First-principles data

With r2SCAN with HSE06's shift, we obtain for a-Ti0.48Al0.29Nb0.23O1.97 (remark: a learned potential made the glass) a computed Tauc optical gap of 4.130 eV and a n at 633 nm of 2.189.